Computed values

WSi<sub>2</sub>/Si(111) stack, with interfacial B by r2SCAN with HSE06 band edges (remark: this method failed its lab check) → φ<sub>Bn</sub> 0.77 eV, φ<sub>Bp</sub> 0.35 eV
Li<sub>2</sub>PdO<sub>2</sub>(001) with a TiSi<sub>2</sub>(111) [Fddd] overlayer by r2SCAN+rVV10 (remark: this method failed a lab check: work of separation) → work of separation W<sub>sep</sub> 0.98 J m-2
P21/c Bi2O3(10-1) on Fm-3m PbS(111) by r2SCAN+rVV10 → work of separation W<sub>sep</sub> 0.38 J m-2, shortest interatomic distance across the interface 2.38 Å, interface dipole (ID) -0.60 eV
monolayer MoSSe (S side down) on Au(100) by r2SCAN+rVV10 with HSE06 band edges (remark: this method failed a lab check: a barrier's change between two contacts, against spectra) → φ<sub>Bn</sub> 0.516 eV, φ<sub>Bp</sub> 1.431 eV
TiNiSn(100) with a MgS(100) overlayer by r2SCAN+rVV10 with HSE06 band edges → valence-band edge of the film above that of the substrate -2.22 eV, conduction-band edge of the film above that of the substrate 1.02 eV
Y3Ge5 on ZnTe(110) by r2SCAN meta-GGA → interfacial energy -0.13 J m-2
crystalline ZrAlC<sub>2</sub> gate on amorphous ZrO<sub>2</sub>, with 7 interfacial O atoms per nm² by r2SCAN meta-GGA (remark: a learned potential made the glass; this method failed its lab check) → gate electrode EWF 4.360 eV
Nb<sub>3</sub>Os/c-BN(110) stack by r2SCAN with HSE06 band edges (remark: this method failed its lab check) → φ<sub>Bn</sub> 2.97 eV, φ<sub>Bp</sub> 2.81 eV
Sc<sub>5</sub>Si<sub>3</sub>/Si(111) stack, with interfacial Sr by r2SCAN with HSE06 band edges (remark: this method failed its lab check) → φ<sub>Bn</sub> 0.16 eV, φ<sub>Bp</sub> 0.95 eV
I-42d AgGaS2(110) on I-42d MgSiAs2(110) by r2SCAN+rVV10 with dielectric-dependent hybrid r2SCAN band edges (remark: not checked against measurements) → valence-band edge of the film above that of the substrate -0.80 eV, conduction-band edge of the film above that of the substrate -0.13 eV
Ni(111) on Li3PO4(010) (lithiophosphate structure) by r2SCAN+rVV10 → equilibrium interfacial distance d<sub>0</sub> 2.40 Å
Y<sub>5</sub>Si<sub>3</sub>/Si(001) stack, with interfacial B by r2SCAN meta-GGA → interfacial energy 0.34 J m-2
RhAs/GaAs(110) stack by r2SCAN meta-GGA → interfacial energy 0.82 J m-2
largely disordered Tc<sub>3</sub>Ca gate on amorphous ZrO<sub>2</sub>, with 2 interfacial O atoms per nm² by r2SCAN meta-GGA (remark: a learned potential made the glass; this method failed its lab check) → gate electrode EWF 3.527 eV
Pbcn W2C(101) on R-3m RbErO2(0001) by r2SCAN+rVV10 with HSE06 band edges (remark: this method failed a lab check: a barrier's change between two metals on one substrate; 4f levels left out) → φ<sub>Bn</sub> 4.35 eV, φ<sub>Bp</sub> 0.74 eV
TiAl(001) with a La<sub>2</sub>Si<sub>2</sub>O<sub>7</sub>(001) overlayer by r2SCAN+rVV10 (remark: an idealized interface; this method failed its lab check) → inverse interfacial capacitance density at fixed ionic positions -0.9 m²/F, additional equivalent oxide thickness (EOT) with clamped ions -0.3 Å